DFT results

| formula | case | theory | remark | Bader atomic charge on the reacting N centre at the saddle point [e] | Bader atomic charge on the reacting H centre at the saddle point [e] |
|---|---|---|---|---|---|
| α-cristobalite SiO2(101) surface with 4.9 single silanol groups/nm² | reaction O-SiH2(SiH3)* + NH3 → O-SiH2(NH2)* + SiH4 (co-reactant's ligand exchange; following O-H* + Si3H8 → O-SiH2(SiH3)* + SiH4; the grafted Si is bonded to one O of the surface), periodic cell with a 1.63 nm² cross section | r2SCAN+rVV10 | charges from the smooth valence density | -1.55 | 0.53 |